Simulation summary

* Heusler AlCu2Hf, neutral Al monovacancy (V(Al)), 32 atoms per supercell: DFT (r2SCAN) DOS near EF (about ±0.4 eV) 0.301 states/eV per atom
* CoRh [P3m1, trigonal], Ni incorporated on the Co sublattice (Ni(Co)) (site 6 of 7), with 14.3% nickel: hybrid DFT (HSE06) DOS near EF (about ±0.4 eV) 0.495 states/eV per atom, spin polarization ratio near the Fermi energy -33.31 %, net spin magnetization integrated over the cell 21.61 Bohr magnetons, maximum atom-resolved spin moment 2.418 Bohr magnetons